Calculated properties

| Crystal | Case | Theory | Remark | Quadrupole coupling C_Q of ¹⁷O [MHz] | Field-gradient asymmetry η |
|---|---|---|---|---|---|
| a-InGaZnO₄ model prepared by cooling at 3 K/ps | O atom (bonded to 1 In and 2 Ga; 2.77 Å from the defect) at an O vacancy (charge 0; the missing O was bonded to 2 In and 1 Ga; nearest metals Ga at 1.6 Å, In at 1.8 Å, In at 2.4 Å, Ga at 3.3 Å and Zn at 3.4 Å) | r2SCAN | such values missed their lab check; a learned potential made the glass | 4.86 | 0.54 |